Computed values

Compound  Symmetry  Method  Absorption of a small sphere in water (400 to 700 nm) [μm²/μm³]  Absorption of a small sphere in water (700 to 1350 nm) [μm²/μm³]
orthorhombic Sr3Pd2Ge3  Cmcm, no. 63  r2SCAN  26  7.7
tetragonal Mg5PdIn2Ga2  P4/mbm, no. 127  r2SCAN  11  1.9